Computed values

Ti2MnB2 (titanium manganese boride) in P4/mbm, #127
functional: r²SCAN
wavelength at the reflectance minimum: 740 nm
reflectivity at the dip wavelength: 50 %

intermetallic ScNi2Zn3 in P6/mmm, #191
functional: r²SCAN
wavelength at the reflectance minimum: 610 nm
reflectivity at the dip wavelength: 47 %

intermetallic HfTiGa2 in P4/mmm, #123
functional: r²SCAN
wavelength at the reflectance minimum: 480 nm
reflectivity at the dip wavelength: 45 %

NbMnCo4 in F-43m
functional: r²SCAN
wavelength at the reflectance minimum: 490 nm
reflectivity at the dip wavelength: 54 %

Mg4Pt3Ag in R-3m
functional: r²SCAN
wavelength at the reflectance minimum: 560 nm
reflectivity at the dip wavelength: 65 %

Sr3LaAg4 in P4/mmm
functional: r²SCAN
wavelength at the reflectance minimum: 610 nm
reflectivity at the dip wavelength: 42 %

MgAlB4 in Immm
functional: r²SCAN
wavelength at the reflectance minimum: 610 nm
reflectivity at the dip wavelength: 47 %

Y3Mg2Ir2PdZn in Amm2, #38
functional: r²SCAN
wavelength at the reflectance minimum: 500 nm
reflectivity at the dip wavelength: 53 %

intermetallic Ba3PtAu2 in Cmmm, #65
functional: r²SCAN
wavelength at the reflectance minimum: 700 nm
reflectivity at the dip wavelength: 26 %

Rh6Pt in C2/m
functional: r²SCAN
wavelength at the reflectance minimum: 400 nm
reflectivity at the dip wavelength: 75 %

Ca2Mg5As3N2 in I4/mmm
functional: r²SCAN
wavelength at the reflectance minimum: 740 nm
reflectivity at the dip wavelength: 10 %

Sr2Au4In3Al in P-4m2
functional: r²SCAN
wavelength at the reflectance minimum: 740 nm
reflectivity at the dip wavelength: 65 %

intermetallic LaHfIr2Zn in I-4m2, #119
functional: r²SCAN
wavelength at the reflectance minimum: 700 nm
reflectivity at the dip wavelength: 50 %

intermetallic SrLa7 in Fm-3m, #225
functional: r²SCAN
wavelength at the reflectance minimum: 630 nm
reflectivity at the dip wavelength: 67 %

TaNbGaC (tantalum niobium gallium carbide) in P-3m1, #164
functional: r²SCAN
wavelength at the reflectance minimum: 530 nm
reflectivity at the dip wavelength: 46 %

intermetallic YCuGa3 in I-4m2, #119
functional: r²SCAN
wavelength at the reflectance minimum: 430 nm
reflectivity at the dip wavelength: 51 %

Ca6Zn2N (calcium zinc nitride) in Fm-3m, #225
functional: r²SCAN
wavelength at the reflectance minimum: 410 nm
reflectivity at the dip wavelength: 30 %

SiTeSe in C2/m, #12
functional: r2SCAN+rVV10
wavelength at the reflectance minimum: 470 nm
reflectivity at the dip wavelength: 19 %

PtSc6Se3S2 in C2/m
functional: r²SCAN
wavelength at the reflectance minimum: 400 nm
reflectivity at the dip wavelength: 16 %

intermetallic HfNbZn6 in P4/mmm, #123
functional: r²SCAN
wavelength at the reflectance minimum: 540 nm
reflectivity at the dip wavelength: 39 %

intermetallic V6CrNi in Cmmm, #65
functional: r²SCAN
wavelength at the reflectance minimum: 460 nm
reflectivity at the dip wavelength: 54 %

InTiSe2 (indium titanium selenide) in R-3m, #166
functional: r²SCAN
wavelength at the reflectance minimum: 440 nm
reflectivity at the dip wavelength: 27 %

intermetallic SrPtBi3 in Pmn2_1, #31
functional: r2SCAN+rVV10
wavelength at the reflectance minimum: 500 nm
reflectivity at the dip wavelength: 47 %

RhIrP (rhodium iridium phosphide) in F-43m, #216
functional: r²SCAN
wavelength at the reflectance minimum: 660 nm
reflectivity at the dip wavelength: 44 %

Ca3Ga4Ge2 (calcium gallium germanide) in P-62m, #189
functional: r²SCAN
wavelength at the reflectance minimum: 670 nm
reflectivity at the dip wavelength: 57 %

La2NiGa7 in P-4m2
functional: r²SCAN
wavelength at the reflectance minimum: 410 nm
reflectivity at the dip wavelength: 54 %

intermetallic Sc5Cu4Zn in P4/mmm, #123
functional: r²SCAN
wavelength at the reflectance minimum: 480 nm
reflectivity at the dip wavelength: 33 %

intermetallic Sc6AlBi2 in P-62m, #189
functional: r²SCAN
wavelength at the reflectance minimum: 500 nm
reflectivity at the dip wavelength: 37 %

Y3Mg3PtSi2 (yttrium magnesium platinum silicide) in P-62m, #189
functional: r²SCAN
wavelength at the reflectance minimum: 520 nm
reflectivity at the dip wavelength: 43 %

intermetallic Cu3Sn in Cmcm, #63
functional: r²SCAN
wavelength at the reflectance minimum: 650 nm
reflectivity at the dip wavelength: 50 %

Sc2Ir5Sb (scandium iridium antimonide) in Pbam, #55
functional: r²SCAN
wavelength at the reflectance minimum: 720 nm
reflectivity at the dip wavelength: 54 %

intermetallic Zr4RhBi2 in I4/mcm, #140
functional: r²SCAN
wavelength at the reflectance minimum: 440 nm
reflectivity at the dip wavelength: 43 %